Calculated properties

reaction Mo(CH2CHCH2)Cp(CO)2* + O* → Mo(cyclo[CCHCHCHCH])(CH2CHCH2)(CO)2* + OH* on Mo(111); rev-vdW-DF2; magnitude of the transition state's imaginary frequency (rigid slab) 1302 cm-1; zero-point correction to the forward barrier -0.16 eV
glassy GeSe, reaction Ge-Se + H2 → Ge-H + H-Se of one molecule with one Ge-Se bond, at one 2.48 Å bond picked for a low transition state, with the attacked Ge bonded to 2 Se and 2 Ge, and the leaving Se to 2 Ge at an angle of 86° to the bond; PBE0-D3(BJ) on r²SCAN+rVV10 geometries (remark: barely checked against measurements; a learned potential made the glass; probably about 0.2 eV too low, to judge by coupled cluster on molecules); transition-state energy (relative to the free gas and the empty glass) 0.94 eV; activation barrier (from the molecule's lowest state beside the bond) 0.97 eV
indium gallium zinc oxide [#160], substitutional tin impurity at the zinc site, ordered model, charge +2, no free-carrier scattering, 1e20 defects/cm³; r²SCAN + T-matrix and Boltzmann transport (remark: this method missed its lab check on dopants that give free carriers; the real, disordered material conducts heat much less well); mean phonon-defect scattering rate from the mass change alone (1.5 THz) 0.52 ns⁻¹
an O vacancy near the interface of Al2O3 on In-terminated InP(001), 1.1 Å into the amorphous Al2O3 from interface 1, the upper cation-terminated (001) face of InP against Al2O3, at a site bonded to 2 Al + 1 In; r2SCAN (remark: one site in one model; the same calculation in HSE06 missed its lab check); transition level above valence band of InP (+1/0) 0.93 eV
zirconium silicate [#141], oxygen vacancy neighboring a substitutional nitrogen impurity at the oxygen site, charge 0, spin 1/2, about Cs symmetry, nucleus: Si with 4 O at 1.63 to 1.65 Å, 5.54 Å from the atom with the most spin; DD-PBE0 on HSE06 geometries (remark: this charge is never the stable one); net spin on the atom (in its Voronoi cell) 0.003 electrons
reaction SiF3(CH2SiH3) + S(O)2(OH)(OOH) → SiF3(OCH2SiH3) + H2SO4 in aqueous solution, undissociated molecules at 1 mol/L in pure water, no explicit solvent; r²SCAN-D4/SMD//B3LYP-D4 (remark: checked against only a few measurements); Gibbs energy of reaction at 25 °C -301.5 kJ/mol
the aqueous cleavage of the Si-O bond of SiF3-OAl(OH)3⁻ (a cluster model of a silicate of Al) by HF with H3O⁺, 3 further explicit waters, etchant at 1 mol/L, its parts already together, associative path; r²SCAN-D4/SMD//B3LYP-D4 (remark: this method missed its lab check; includes the metal's uptake of water; the metal may hold too few waters; forms with a further bridge, which can be much lower, were left out); Gibbs energy of the reactant complex relative to the separated reactants (25 °C) -45.1 kJ/mol; Gibbs energy of the first transition state relative to the separated reactants (Si-F forms, 25 °C) -27.6 kJ/mol; Gibbs energy of the first intermediate relative to the separated reactants (adduct, 25 °C) -48.9 kJ/mol; Gibbs energy of the second transition state relative to the separated reactants (H transfer, 25 °C) -35.2 kJ/mol; Gibbs energy of the second intermediate relative to the separated reactants (adduct, 25 °C) -38.6 kJ/mol; Gibbs energy of the third transition state relative to the separated reactants (Si-O forms, 25 °C) -20.1 kJ/mol
gaseous POBr, name: bromooxophosphorus; binary-encounter-Bethe (BEB) theory on G0W0 levels//ωB97X-D3(BJ) (remark: not checked against measurements); total electron-impact ionization cross section at 100 eV 8.32 Å²; total electron-impact ionization cross section at 200 eV 6.51 Å²; total electron-impact ionization cross section at 500 eV 3.78 Å²; total electron-impact ionization cross section at 1000 eV 2.27 Å²